First-principles data

Task: estimate the HSE06 on r²SCAN geometries result for an In atom (bonded to 6 O; 3.64 Å from the defect) at an O vacancy holding two H (charge +2; as one H on metal and a hydroxyl; the missing O was bonded to 1 In and 2 Ga; nearest metals In at 1.8 Å, Ga at 1.8 Å, Ga at 2.7 Å, Ga at 2.9 Å and Ga at 3.5 Å) in indium gallium oxide (amorphous, 3 In per 1 Ga) (remark: such values missed their lab check, which had only other elements; a learned potential made the glass).
Answer: ¹¹⁵In NQCC (C_Q) 233 MHz

Task: estimate the LAK on r²SCAN geometries result for an In atom (bonded to 5 O; to 6 O without the defect; 2.41 Å from the defect) at an O vacancy holding two H (charge +2; as one H on metal and a hydroxyl; the missing O was bonded to 3 In and 1 Zn; nearest metals Zn at 1.9 Å, In at 2.1 Å, In at 2.2 Å, In at 2.4 Å and In at 3.6 Å) in In-Ga-Zn oxide (amorphous, 4:1:1 metal atomic ratio) (remark: such values missed their lab check, which had only other elements; a learned potential made the glass; the sign means little, as η is near 1).
Answer: ¹¹⁵In NQCC (C_Q) -188 MHz

Task: estimate the LAK on r²SCAN geometries result for an In atom (bonded to 6 O; 3.50 Å from the defect) at an O vacancy (charge 0; the missing O was bonded to 2 In and 2 Zn; nearest metals In at 1.7 Å, Zn at 1.8 Å, In at 2.4 Å, Ga at 3.0 Å and Zn at 3.5 Å) in amorphous-phase InGaZnO4 (remark: such values missed their lab check, which had only other elements; a learned potential made the glass; includes a lasting rearrangement of the glass).
Answer: ¹¹⁵In NQCC (C_Q) 264 MHz

Task: estimate the LAK on r²SCAN geometries result for an In atom (bonded to 5 O; 3.27 Å from the defect) at interstitial H (charge +1; as a hydroxyl; nearest metals Zn at 2.5 Å, In at 2.6 Å, In at 2.7 Å, In at 2.9 Å and In at 3.2 Å) in In-Ga-Zn oxide (amorphous, 2:1:1 metal atomic ratio) (remark: such values missed their lab check, which had only other elements; a learned potential made the glass; the sign means little, as η is near 1).
Answer: ¹¹⁵In NQCC (C_Q) 179 MHz

Task: estimate the DFT-r2SCAN result for an In atom (bonded to 6 O at 2.11 to 2.40 Å) in amorphous In-Ga-Zn oxide (In:Ga:Zn = 1:1:4) (defect-free, quenched sample 3) (remark: such values missed their lab check, which had only other elements; a learned potential made the glass).
Answer: ¹¹⁵In NQCC (C_Q) 238 MHz and electric field gradient asymmetry parameter 0.44

Task: estimate the LAK on r²SCAN geometries result for an In atom (bonded to 5 O; 3.78 Å from the defect) at an O vacancy holding one H (charge +1; as H on metal; the missing O was bonded to 1 In and 2 Ga; nearest metals Ga at 1.8 Å, In at 1.9 Å, Ga at 2.2 Å, Ga at 3.6 Å and Ga at 3.7 Å) in In-Ga-Zn oxide (amorphous, 1:2:1 metal atomic ratio) (remark: such values missed their lab check, which had only other elements; a learned potential made the glass; includes a lasting rearrangement of the glass).
Answer: ¹¹⁵In NQCC (C_Q) 201 MHz

Q: What does HSE06 on r²SCAN geometries give for an In atom (bonded to 5 O; 3.80 Å from the defect) at an O vacancy holding one H (charge +1; as H on metal; the missing O was bonded to 3 In; nearest metals In at 2.1 Å, In at 2.2 Å, In at 2.9 Å, In at 3.5 Å and Zn at 3.6 Å) in indium zinc oxide (amorphous, 1 In per 5 Zn) (remark: such values missed their lab check, which had only other elements; a learned potential made the glass)?
A: The ¹¹⁵In NQCC (C_Q) is -218 MHz.

Task: estimate the LAK on r²SCAN geometries result for an In atom (bonded to 6 O; 3.37 Å from the defect) at interstitial H (charge -1; as H on metal; nearest metals Zn at 1.7 Å, In at 1.8 Å, Zn at 3.0 Å, In at 3.2 Å and In at 3.3 Å) in indium zinc oxide (amorphous, 2 In per 1 Zn) (remark: such values missed their lab check, which had only other elements; a learned potential made the glass; usually not the lowest form at this charge).
Answer: ¹¹⁵In NQCC (C_Q) 197 MHz

Task: estimate the LAK on r²SCAN geometries result for an In atom (bonded to 6 O; 3.49 Å from the defect) at interstitial H (charge -1; as a hydroxyl; nearest metals Ga at 2.4 Å, In at 2.5 Å, Ga at 2.6 Å, In at 2.6 Å and In at 2.7 Å) in amorphous In-Ga oxide (In:Ga = 2:1) (remark: such values missed their lab check, which had only other elements; a learned potential made the glass; metals trap two of the electrons, and in HSE06 such forms are almost never as stable as charge +1).
Answer: ¹¹⁵In NQCC (C_Q) -224 MHz

Task: estimate the HSE06 on r²SCAN geometries result for an In atom (with a share of the trapped electrons; neighbours O at 2.13, 2.21, 2.24, 2.26 and 2.33 Å; nearest metal In at 2.81 Å; 2.71 Å from the defect) at interstitial H (charge -1; as a hydroxyl; nearest metals Ga at 2.3 Å, In at 2.4 Å, Zn at 2.7 Å, In at 2.7 Å and Zn at 2.8 Å) in amorphous In-Ga-Zn oxide (In:Ga:Zn = 2:1:2) (remark: such values missed their lab check, which had only other elements; a learned potential made the glass; it may ionize in a larger cell; metals trap two of the electrons, and in HSE06 such forms are almost never as stable as charge +1).
Answer: ¹¹⁵In NQCC (C_Q) -250 MHz and electric field gradient asymmetry parameter 0.85

Q: What does LAK on r²SCAN geometries give for an In atom (bonded to 5 O; 3.72 Å from the defect) at an O vacancy (charge +2; the missing O was bonded to 1 In, 1 Ga and 2 Zn; nearest metals Zn at 2.3 Å, Zn at 2.3 Å, Ga at 2.9 Å, Ga at 3.2 Å and In at 3.7 Å) in amorphous In-Ga-Zn oxide (In:Ga:Zn = 4:2:3) (remark: such values missed their lab check, which had only other elements; a learned potential made the glass; includes a lasting rearrangement of the glass)?
A: The ¹¹⁵In NQCC (C_Q) is 329 MHz.

Task: estimate the HSE06 on r²SCAN geometries result for an In atom (bonded to 6 O; 2.78 Å from the defect) at an O vacancy holding one H (charge +1; as H on metal; the missing O was bonded to 4 In; nearest metals In at 2.1 Å, In at 2.2 Å, In at 2.8 Å, Zn at 3.2 Å and In at 3.2 Å) in amorphous In-Zn oxide (In:Zn = 1:1) (remark: such values missed their lab check, which had only other elements; a learned potential made the glass; includes a lasting rearrangement of the glass).
Answer: ¹¹⁵In NQCC (C_Q) -267 MHz

Q: What does HSE06 on r²SCAN geometries give for an In atom (bonded to 5 O; 2.97 Å from the defect) at an O vacancy (charge 0; the missing O was bonded to 1 In and 2 Zn; nearest metals In at 1.2 Å, Zn at 2.3 Å, Zn at 2.4 Å, In at 3.0 Å and Zn at 3.1 Å) in In-Ga-Zn oxide (amorphous, 2:1:3 metal atomic ratio) (remark: such values missed their lab check, which had only other elements; a learned potential made the glass; includes a lasting rearrangement of the glass)?
A: The ¹¹⁵In NQCC (C_Q) is -270 MHz.

Q: What does DFT-r2SCAN give for an In atom (bonded to 5 O at 2.00 to 2.27 Å) in In-Ga-Zn oxide (amorphous, 10:1:1 metal atomic ratio) (defect-free, melt-quenched sample 2) (remark: such values missed their lab check, which had only other elements; a learned potential made the glass; the sign means little, as η is near 1)?
A: The ¹¹⁵In NQCC (C_Q) is -161 MHz and the electric field gradient asymmetry parameter is 0.94.

Q: What does HSE06 on r²SCAN geometries give for an In atom (with a share of the trapped electrons; neighbours O at 2.15, 2.19, 2.23 and 2.34 Å; nearest metal Zn at 2.61 Å; 3.88 Å from the defect) at interstitial H (charge -1; as a hydroxyl; nearest metals Zn at 2.3 Å, Zn at 2.6 Å, Zn at 2.6 Å, In at 2.7 Å and Ga at 3.0 Å) in amorphous In-Ga-Zn oxide (In:Ga:Zn = 5:1:3) (remark: such values missed their lab check, which had only other elements; a learned potential made the glass; it may ionize in a larger cell; metals trap two of the electrons, and in HSE06 such forms are almost never as stable as charge +1)?
A: The ¹¹⁵In NQCC (C_Q) is -194 MHz and the electric field gradient asymmetry parameter is 0.14.

Task: estimate the LAK on r²SCAN geometries result for an In atom (bonded to 5 O; 3.18 Å from the defect) at an O vacancy (charge +2; the missing O was bonded to 3 In; nearest metals In at 2.2 Å, In at 2.4 Å, In at 2.6 Å, In at 3.2 Å and In at 3.6 Å) in amorphous-phase In2O3 (remark: such values missed their lab check, which had only other elements; a learned potential made the glass).
Answer: ¹¹⁵In NQCC (C_Q) 268 MHz